Calculated properties

formula, system, method, remark, result
protonolysis reaction IrF₆ + (CH₃)₂NNH₂ → Ir(CH₃N(CH₃)NH)F₅ + HF in the gas phase, -, transition-state theory with Eckart tunneling on ωB97M-V//ωB97X-D3(BJ), "this method missed its lab check on rates; in ωB97M-V at 300 °C it's limited by collisions, so only an upper bound; needs a change of spin, so may be far slower; overstated, as the saddle lies below the reactants; strong spin-orbit coupling is left out", "log10 of the reaction efficiency per collision at 100 °C in the high-pressure limit, quartet path 0.0; log10 of the reaction efficiency per collision at 200 °C in the high-pressure limit, quartet path 0.0; log10 of the reaction efficiency per collision at 300 °C in the high-pressure limit, quartet path 0.0; log10 of the reaction efficiency per collision at 400 °C in the high-pressure limit, quartet path 0.0"
the gas-phase oxidative addition Rh(Me-amd)(CO)2 + PH3 → RhH(Me-amd)(PH2)(CO)2, "Me-amd: N,N'-dimethylacetamidinate", transition-state theory with Eckart tunneling on ωB97M-V//ωB97X-D3(BJ), this method missed its lab check on rates; may be far slower at low pressure, log10 of the per-collision reaction probability at 100 °C in the high-pressure limit -13.7; log10 of the per-collision reaction probability at 200 °C in the high-pressure limit -11.7; log10 of the per-collision reaction probability at 300 °C in the high-pressure limit -10.4; log10 of the per-collision reaction probability at 400 °C in the high-pressure limit -9.5